DFT results

Formula & Symmetry & Case & Theory & Maximum long-time d-shell magnetic moment in the paramagnetic phase [Bohr magnetons] & Largest equal-time local magnetic moment of any d shell [Bohr magnetons] & Ratio of the quasiparticle effective mass to the band mass \\
\hline
WRh2Al & P4/mmm & - & PBEsol+DMFT & 0.043 & 1.195 & 1.053 \\
SrMoO3 & I4/mcm & - & PBEsol+DMFT & 0.452 & 1.751 & 1.461 \\
orthorhombic Mg$_{4}$PdRh & Cmmm & - & PBEsol+DMFT & 0.047 & 0.887 & 1.027 \\
hexagonal Ag$_{3}$Ni$_{2}$Sc$_{3}$ & P$\bar{6}$2m & - & PBEsol+DMFT & 0.021 & 0.985 & 1.039 \\
BaNiPb3 & I4mm & on the lattice of BaPdPb3 & PBEsol+DMFT & 0.059 & 0.962 & 1.153 \\
orthorhombic Cu$_{3}$NiPt$_{3}$Sn & Amm2 & - & PBEsol+DMFT & 0.493 & 1.028 & 1.692 \\
Hf2Ir2Co2GaAl & P-4m2 & - & PBEsol+DMFT & 0.684 & 1.508 & 2.193 \\
Ni7Ag4 & C2/m & on the lattice of Pt7Ag4 & PBEsol+DMFT & 0.633 & 1.040 & 3.413 \\